First-principles data

* NaNbN2 (space group R-3m): MACE-MPA-0 (machine-learned potential) volume 12.4 Å³/atom
* Ta2WSi6 (space group C222), (001) face, 13.1 Å thick layer: DFT (PBEsol) density of states within about 0.2 eV of the Fermi level 0.599 states/eV per atom
* ordered Ge0.5Si2.5N4 (space group Pm), In_Si center (site 4 of 5), 1 in every 10 substituted: hybrid DFT (HSE06) (remark: doubtful: the k-mesh, or the interpolation on it, may be too coarse) net spin moment of the cell 0.500 μB
* SnBiSbTe4 (space group R3m): HSEsol calculated band gap 0.43 eV
* YSc4N5 (space group R-3m), C_N center (site 2 of 3), 1 in every 15 substituted: DFT (PBE) lattice constant a 3.259 Å, lattice constant c 39.81 Å, mean distance from the doped site to its 6 nearest neighbours 2.304 Å, change in volume per atom 0.776 %
* rock-salt YN, Ti_Y center, 1 in every 16 substituted: DFT (r2SCAN) (remark: doubtful) substitution energy 1.16 eV
* TiWRuCu (space group P4mm): MACE-MPA-0 (machine-learned potential) volume 14.3 Å³/atom
* CoNi3Si4, (100) surface slab, thickness ≈ 8 Å, indices referred to the ordered cell, Sn substituted for the outermost Si: MS2 work function 4.75 eV
* PdNiBiSb (space group P3m1): PET-OMat-S (machine-learned potential) bulk modulus 90 GPa
* Al3InGa2As6 (space group P1): PET-OMat-S+D3(BJ) (machine-learned potential) energy of mixing from In2GaAs3 and Al2GaAs3 in the Cc structure 4.751 meV/atom
* PtNi3Ge2Si2 (space group Amm2): PET-OMat-S (machine-learned potential) formation energy -0.33 eV/atom
* In6P3As2Sb (space group P1), neutral As interstitial, 24-atom cell, from the pure elements: PET-OMat-S (machine-learned potential) formation energy 2.43 eV
* WSn2 (space group P6222), (0001) surface, 15.0 Å film: DFT (r2SCAN) surface energy 0.96 J/m2
* Cu4Bi3SbS8 (space group Pm): PET-OMAD-S (machine-learned potential) formation energy -0.32 eV/atom
* Li4Na2HgPb (space group P4/mmm), neutral Na-on-Pb antisite, 32-atom cell: DFT (PBEsol) density of states within about 0.4 eV of the Fermi level 0.388 states/eV per atom
* MoO3-II (space group P21/m), F substituting for O (site 2 of 3), 1 in 24: r2SCAN+rVV10 lattice constant a 3.735 Å, lattice constant b 3.760 Å, lattice constant c 7.277 Å, mean distance from the doped site to its 2 nearest neighbours 2.042 Å, change in volume per atom -0.203 %
* BiSbI6 (space group P312), 2D form, 3L: r2SCAN+D3(BJ) mean distance to the nearest neighbour 3.041 Å, height between the outermost atoms 17.54 Å, mean spacing of the layers 6.980 Å
* ordered Sn0.25Ge0.375Si0.375 (space group Cm), As_Sn center (next to 2 Ge, 1 Si and 1 Sn), 12.5% As doping: DFT (PBEsol) lattice constant a 13.44 Å, lattice constant b 4.069 Å, lattice constant c 7.138 Å, mean distance from the doped site to its 4 nearest neighbours 2.563 Å, change in volume per atom -0.728 %
* rutile-type WO2, (100) face, 5.0 Å thick layer: WC density of states within about 0.2 eV of the Fermi level 0.519 states/eV per atom
* GeSb2SeTe3 (space group R3m): LAK (remark: doubtful: it includes the strain energy of another functional's geometry) formation energy -0.03 eV/atom
* ordered Mg0.5Zn0.5Br2 (space group C2/m), 2D form, 1-layer: PBE+D3(BJ) electron affinity 3.62 eV
* antifluorite K2Se, (111) face, 4.3 Å thick layer: HSE06@PBE calculated band gap 2.72 eV
* MgZn2O3 (space group P3m1), N_O center (site 3 of 6), 16.7% N doping: DFT (PBE) (remark: doubtful) largest spin moment on one atom 0.593 μB
* ScAlN2 (space group P3m1), neutral Al interstitial, 36-atom cell, from the pure elements: DFT (PBE) (remark: doubtful: it includes the strain energy of another functional's geometry) formation energy 5.52 eV